Simulation summary

## PbHfO3 (space group P4mm)
revPBE results
remark: doubtful: it includes the strain energy of another functional's geometry
energy difference ΔE with respect to the Pm$\bar{3}$m phase: -19.91 meV atom⁻¹

## Sb (space group Im-3m)
SevenNet-0 (machine-learned potential) results
energy difference ΔE with respect to the Pm$\bar{3}$m phase: 212.7 meV atom⁻¹

## AlYO$_{3}$ (space group #167)
r2SCAN meta-GGA results
energy difference ΔE with respect to the Pm$\bar{3}$m phase: -95.70 meV atom⁻¹

## tetragonal TiPbO$_{3}$ (space group #99)
HSE06 hybrid DFT results
remark: doubtful: it includes the strain energy of another functional's geometry
energy difference ΔE with respect to the Pm$\bar{3}$m phase: -45.41 meV atom⁻¹

## cubic ZrBaO$_{3}$, started as P4mm
SevenNet-0 (machine-learned potential) results
energy difference ΔE with respect to the Pm$\bar{3}$m phase: 0.00 meV atom⁻¹

## SnCaO$_{3}$ (space group #99)
r2SCAN meta-GGA results
energy difference ΔE with respect to the Pm$\bar{3}$m phase: -14.22 meV atom⁻¹

## NbNaO$_{3}$ (space group #62)
RPBE results
remark: doubtful: it includes the strain energy of another functional's geometry
energy difference ΔE with respect to the Pm$\bar{3}$m phase: 7.47 meV atom⁻¹

## cubic TiSrO$_{3}$ (space group #221), started as Pmmm
revPBE results
remark: doubtful: it includes the strain energy of another functional's geometry
energy difference ΔE with respect to the Pm$\bar{3}$m phase: -0.01 meV atom⁻¹

## rhombohedral LaAlO3 (space group R-3c)
r2SCAN meta-GGA results
remark: doubtful: it includes the strain energy of another functional's geometry
energy difference ΔE with respect to the Pm$\bar{3}$m phase: -1.79 meV atom⁻¹

## cubic PbZrO3 (space group Pm-3m), started as Pmmm
PBE+rVV10L results
remark: doubtful: it includes the strain energy of another functional's geometry
energy difference ΔE with respect to the Pm$\bar{3}$m phase: -0.02 meV atom⁻¹

## cubic perovskite SnPbO$_{3}$, started as Pmmm
DFT (PBEsol) results
energy difference ΔE with respect to the Pm$\bar{3}$m phase: -0.01 meV atom⁻¹

## zinc blende PbSe
rev-vdW-DF2 results
remark: doubtful
energy difference ΔE with respect to the Pm$\bar{3}$m phase: 67.82 meV atom⁻¹